* HfO2 on (001) silicon, O atom (bonded to 2 Si at 1.64 to 1.74 Å with an angle of 148°; 1.7 Å from the defect's centre; 0.2 Å into the amorphous HfO2 from the interface) at a Si dangling bond (backed by two Si and one O) (charge -1; 0.1 Å into the Si from the interface) in a stack: r2SCAN ΔSCF on HSE06 geometries (remark: atoms' shifts narrowly missed their lab check; one small model of the interface) core-level O 1s binding-energy shift (relative to the mean line inside the amorphous HfO2 without the defect) 0.18 eV
* amorphous indium-gallium oxide (1:1 In:Ga), O atom (neighbours Ga at 1.96 Å (which has 5 O), In at 2.11 Å (6 O), In at 2.19 Å (6 O), In at 2.27 Å (5 O); 2.09 Å from the defect) at an O vacancy (charge 0; the missing O was bonded to 2 In and 2 Ga; nearest metals Ga at 1.3 Å, In at 1.9 Å, In at 2.2 Å, Ga at 2.6 Å and Ga at 3.6 Å): LAK ΔSCF on r2SCAN geometries (remark: not checked against measurements; a learned potential made the glass) core-level O 1s binding-energy shift (relative to its element's mean in the defect-free film) -0.29 eV
* amorphous SiO2 capped with amorphous Al2O3, O atom (bonded to 2 Si at 1.69 to 1.73 Å and 1 Al at 1.92 Å; 5.0 Å from the defect's centre; 2.6 Å into the amorphous SiO2 from the interface) at an O vacancy (charge +2; 0.5 Å into the amorphous Al2O3 from the interface) in a stack: PBEsol ΔSCF on HSE06 geometries (remark: atoms' shifts narrowly missed their lab check; one small model of the interface; includes a wider rearrangement of the stack) core-level O 1s binding-energy shift (relative to the same atom without the defect) 2.20 eV, initial-state part of the O 1s shift (relative to the same atom without the defect) 2.46 eV, final-state (screening) part of the O 1s shift (relative to the same atom without the defect) -0.26 eV
* clean, symmetrically dimerized (2×1) diamond(100) surface, O atom (in CH3O; bonded to C, and to C of the surface) of reacted MeOH (split into CH3O (on C) and H (on C)), adsorbed at a surface density of 0.99 × 10¹⁴ per cm²: r2SCAN ΔSCF on r2SCAN+rVV10 geometries (remark: not checked against measurements; other products may be lower) core-level O 1s binding-energy shift (relative to O bonded to H and C in gaseous MeOH) -0.99 eV, initial-state part of the O 1s shift (relative to O bonded to H and C in gaseous MeOH) 1.57 eV, final-state (screening) part of the O 1s shift (relative to O bonded to H and C in gaseous MeOH) -2.56 eV
* monoclinic HfO2(001) after amination, with bridge-bonded NH2 at 3.8 nm⁻² and bridge-bonded OH at 3.8 nm⁻², O atom (in C7H5CoO2; bonded to C, and to Hf of the surface) of reacted CoCp(CO)2 (turned into C7H7CoNO2 (with NH2 from the slab, on Hf)), adsorbed at a surface density of 0.95 × 10¹⁴ per cm²: PBEsol ΔSCF on r2SCAN+rVV10 geometries (remark: not checked against measurements; the surface is metastable, as it has a lower form; other products may be lower) core-level O 1s binding-energy shift (relative to O bonded to C in gaseous CoCp(CO)2) -1.98 eV
* amorphous indium-zinc oxide (5:1 In:Zn), O atom (of those within 4 Å) whose 1s level changes most at an O vacancy (charge 0): r2SCAN ΔSCF (remark: not checked against measurements; a learned potential made the glass; most sites may ionize in a larger cell; some sites aren't minima in HSE06; some sites include a lasting rearrangement of the glass) core-level O 1s binding-energy shift (relative to its element's mean in the defect-free film, mean over the 8 sites where it's bonded to 3 In and 1 Zn) 0.30 eV, core-level O 1s binding-energy shift (relative to its element's mean in the defect-free film, mean over the 4 sites where it's bonded to 4 In) 0.21 eV
* amorphous gallium-zinc oxide (1:5 Ga:Zn), O atom (neighbours Zn at 1.94 Å (which has 4 O), Zn at 1.97 Å (4 O), Zn at 1.98 Å (4 O), Zn at 2.05 Å (3 O); 2.85 Å from the defect) at an O vacancy (charge 0; the missing O was bonded to 4 Zn; nearest metals Zn at 1.3 Å, Zn at 1.7 Å, Zn at 1.8 Å, Zn at 2.9 Å and Zn at 3.5 Å): r2SCAN ΔSCF (remark: not checked against measurements; a learned potential made the glass) core-level O 1s binding-energy shift (relative to its element's mean in the defect-free film) -0.44 eV
* fluorinated wurtzite ZnO(10-10), with 11.9 F per nm², O atom (bonded to H and C; donating an H bond to O) of intact adsorbed acetylacetone (enol), coverage 0.75 per nm²: r2SCAN ΔSCF on r2SCAN+rVV10 geometries (remark: not checked against measurements; the surface is metastable, as it has a lower form; at best metastable, as a reacted form is lower; a bond of the surface opens) core-level O 1s binding-energy shift (relative to O bonded to H and C in gaseous Hacac) 1.41 eV, initial-state part of the O 1s shift (relative to O bonded to H and C in gaseous Hacac) 2.58 eV, final-state (screening) part of the O 1s shift (relative to O bonded to H and C in gaseous Hacac) -1.17 eV
* amorphous gallium-zinc oxide (2:1 Ga:Zn), O atom (neighbours Ga at 1.79 Å (which has 4 O), Ga at 1.82 Å (5 O); 3.53 Å from the defect) at an O vacancy with one H 3.0 Å away (charge -1; as H on metal; the missing O was bonded to 2 Ga and 2 Zn; the metals nearest to the vacant site are Ga at 1.1 Å, Ga at 1.7 Å, Zn at 2.5 Å, Ga at 3.2 Å and Zn at 3.4 Å): r2SCAN ΔSCF (remark: not checked against measurements; a learned potential made the glass; metals trap two of the electrons; includes a lasting rearrangement of the glass; without the cell's charged background, about 0.2 eV higher per unit of positive charge) core-level O 1s binding-energy shift (relative to its element's mean in the defect-free film) -1.00 eV
* sapphire (Al2O3), complex formed by Hf at the Al position and a vacancy on the Al sublattice, charge -2, atom: O with 2 Al at 1.75 to 1.85 Å and 1 Hf at 1.89 Å, 1.9 Å from the defect: r2SCAN ΔSCF (remark: such values missed their lab check) core-level O 1s binding-energy shift (relative to the perfect crystal) -1.16 eV, initial-state part of the O 1s shift (relative to the perfect crystal) -0.99 eV, final-state (screening) part of the O 1s shift (relative to the perfect crystal) -0.17 eV
* GaN(0001) with an overlayer of Al2O3, O atom (bonded to 3 Al at 1.79 to 1.84 Å; 5.2 Å from the defect's centre; 3.1 Å into the amorphous Al2O3 from the interface at the Ga face (0001) of GaN) at an O vacancy (charge +2; 1.1 Å into the amorphous Al2O3 from the interface at the Ga face (0001) of GaN) in a stack: PBEsol ΔSCF on HSE06 geometries (remark: atoms' shifts narrowly missed their lab check; one small model of the interface; the glass has partly ordered; includes a wider rearrangement of the stack) core-level O 1s binding-energy shift (relative to the same atom without the defect) 0.87 eV, initial-state part of the O 1s shift (relative to the same atom without the defect) 0.79 eV, final-state (screening) part of the O 1s shift (relative to the same atom without the defect) 0.08 eV
* amorphous indium-zinc oxide (1:3 In:Zn), O atom (of a hydroxyl; neighbours Zn at 1.94 Å (which has 4 O), In at 2.06 Å (6 O); H at 0.999 Å; 1.0 Å from the defect) at interstitial H (charge +1; as a hydroxyl; nearest metals Zn at 2.3 Å, Zn at 2.5 Å, In at 2.6 Å, In at 2.9 Å and Zn at 2.9 Å): LAK ΔSCF on r2SCAN geometries (remark: a learned potential made the glass; includes a lasting rearrangement of the glass; without the cell's charged background, about 0.2 eV higher per unit of positive charge) core-level O 1s binding-energy shift (relative to its element's mean in the defect-free film) 0.95 eV
* amorphous oxide with a metal composition of In:Ga:Zn = 1:4:1, O atom (neighbours Ga at 1.81 Å (which has 4 O), Ga at 1.82 Å (4 O), Zn at 2.03 Å (5 O)), melt-quench model no. 3, without defects: LAK ΔSCF on r2SCAN geometries (remark: not checked against measurements; a learned potential made the glass) core-level O 1s binding-energy shift (relative to its element's mean in the defect-free film) 0.16 eV
* amorphous Al2O3 between Mo(110) electrodes with 6.2 more O per nm², O atom (bonded to 3 Mo at 2.07 to 2.18 Å; 3.3 Å from the defect's centre; 1.3 Å outside the electrode's outer plane) at Ti on Al's site (2.3 Å into the amorphous Al2O3 from the electrode's outer plane) in a stack: PBEsol ΔSCF on r2SCAN geometries (remark: atoms' shifts narrowly missed their lab check; one small model of the interface; the stack has a lower, rebuilt form; includes a wider rearrangement of the stack; atoms move off their sites; the shift's zero is unsure by a few tenths of an eV) core-level O 1s binding-energy shift (relative to the mean line 3 to 5.5 Å from the metal in the amorphous Al2O3 without the defect) -1.27 eV, initial-state part of the O 1s shift (relative to the mean line 3 to 5.5 Å from the metal in the amorphous Al2O3 without the defect) 0.58 eV, final-state (screening) part of the O 1s shift (relative to the mean line 3 to 5.5 Å from the metal in the amorphous Al2O3 without the defect) -1.85 eV
* amorphous oxide with a metal composition of In:Ga:Zn = 3:2:1, O atom (neighbours In at 2.04 Å (which has 6 O), In at 2.07 Å (5 O), In at 2.12 Å (6 O); 2.58 Å from the defect) at an O vacancy (charge 0; the missing O was bonded to 3 In and 1 Ga; nearest metals Ga at 1.6 Å, In at 2.0 Å, In at 2.6 Å, In at 2.6 Å and In at 3.6 Å): r2SCAN ΔSCF (remark: not checked against measurements; a learned potential made the glass) core-level O 1s binding-energy shift (relative to its element's mean in the defect-free film) -0.24 eV
* ordered Hf0.5Zr0.5O2 [Pc], complex formed by Ga at the Hf position and Ga at the Hf position, polar orthorhombic phase, Hf and Zr in alternate (001) planes, charge -2, atom: O with 1 Ga at 1.92 Å and 2 Zr at 2.02 to 2.16 Å, 1.9 Å from the defect: HSE06 ΔSCF on r2SCAN geometries (remark: such values missed their lab check) core-level O 1s binding-energy shift (relative to the same site in the perfect crystal) -1.08 eV, core-level O 1s binding-energy shift (relative to the mean over O's sites in the perfect crystal) -0.84 eV
* nitrided SiO2/Si0.75Ge0.25(110) (strained to Si), O atom (bonded to 2 Si at 1.61 to 1.68 Å with an angle of 148°; 3.4 Å from the defect's centre; 0.5 Å into the amorphous SiO2 from the interface) at a Si dangling bond (backed by two Si and one Ge) (charge -1; 0.6 Å into the Si0.75Ge0.25 from the interface) in a stack: PBEsol ΔSCF on HSE06 geometries (remark: atoms' shifts narrowly missed their lab check; one small model of the interface) core-level O 1s binding-energy shift (relative to the mean line inside the amorphous SiO2 without the defect) -1.19 eV, initial-state part of the O 1s shift (relative to the mean line inside the amorphous SiO2 without the defect) -0.19 eV, final-state (screening) part of the O 1s shift (relative to the mean line inside the amorphous SiO2 without the defect) -1.00 eV
* rutile TiO2, Au at the Ti position, charge +1, atom: O with 2 Ti at 1.98 to 2.00 Å and 1 Au at 1.99 Å, 2.0 Å from the defect: HSE06 ΔSCF on r2SCAN geometries (remark: such values missed their lab check) core-level O 1s binding-energy shift (relative to the perfect crystal) 0.41 eV
* a-In2O3, O atom (neighbours In at 2.00 Å (which has 5 O), In at 2.07 Å (5 O), In at 2.12 Å (5 O)), melt-quench model no. 5, without defects: HSE06 ΔSCF on r2SCAN geometries (remark: not checked against measurements; a learned potential made the glass) core-level O 1s binding-energy shift (relative to its element's mean in the defect-free film) -0.07 eV
* amorphous In2O3 capped with amorphous HfO2, O atom (bonded to 3 Hf at 2.06 to 2.40 Å; 1.9 Å from the defect's centre; 1.6 Å into the amorphous HfO2 from the interface) at an O vacancy (charge +2; at the interface) in a stack: PBEsol ΔSCF on HSE06 geometries (remark: atoms' shifts narrowly missed their lab check; one small model of the interface; includes a wider rearrangement of the stack) core-level O 1s binding-energy shift (relative to the same atom without the defect) 0.72 eV, initial-state part of the O 1s shift (relative to the same atom without the defect) 0.90 eV, final-state (screening) part of the O 1s shift (relative to the same atom without the defect) -0.18 eV
* amorphous indium-gallium oxide (3:1 In:Ga), O atom (of a hydroxyl; neighbours Ga at 1.97 Å (which has 5 O), In at 2.13 Å (4 O), In at 2.60 Å (6 O); H at 0.988 Å; 0.99 Å from the defect) at interstitial H (charge +1; as a hydroxyl; nearest metals Ga at 2.5 Å, In at 2.6 Å, In at 2.9 Å, In at 3.0 Å and In at 3.1 Å): r2SCAN ΔSCF (remark: a learned potential made the glass; without the cell's charged background, about 0.2 eV higher per unit of positive charge) core-level O 1s binding-energy shift (relative to its element's mean in the defect-free film) 1.99 eV
* SiO2 on (110) silicon, O atom (bonded to 2 Si at 1.62 to 1.64 Å with an angle of 135°; 3.7 Å from the defect's centre; 0.2 Å into the amorphous SiO2 from the interface) at interstitial H (charge +1; 1.7 Å into the Si from the interface) in a stack: PBEsol ΔSCF on HSE06 geometries (remark: atoms' shifts narrowly missed their lab check; one small model of the interface) core-level O 1s binding-energy shift (relative to the same atom without the defect) 0.53 eV, initial-state part of the O 1s shift (relative to the same atom without the defect) 0.54 eV, final-state (screening) part of the O 1s shift (relative to the same atom without the defect) -0.01 eV
* amorphous oxide with a metal composition of In:Ga:Zn = 5:1:6, O atom (neighbours Zn at 1.91 Å (which has 3 O), Ga at 2.00 Å (5 O), In at 2.20 Å (7 O), In at 2.55 Å (5 O); 2.71 Å from the defect) at an O vacancy with one H 2.5 Å away (charge -1; as H on metal; the missing O was bonded to 3 In; the metals nearest to the vacant site are In at 1.9 Å, In at 2.2 Å, In at 2.4 Å, In at 2.5 Å and Ga at 3.6 Å): LAK ΔSCF on r2SCAN geometries (remark: not checked against measurements; a learned potential made the glass; it may ionize in a larger cell; metals trap two of the electrons, and in HSE06 such forms are almost never as stable as charge +1; includes a lasting rearrangement of the glass; without the cell's charged background, about 0.2 eV higher per unit of positive charge) core-level O 1s binding-energy shift (relative to its element's mean in the defect-free film) 0.06 eV
* Rh(111) (clean surface), O atom (bonded to C and Ti) of intact adsorbed Ti(OMe)4, adsorbed at a surface density of 1.01 × 10¹⁴ per cm²: PBEsol ΔSCF on r2SCAN+rVV10 geometries (remark: not checked against measurements) core-level O 1s binding-energy shift (relative to O bonded to C and Ti in gaseous Ti(OMe)4, after adding the adsorbate-free surface's work function) -0.88 eV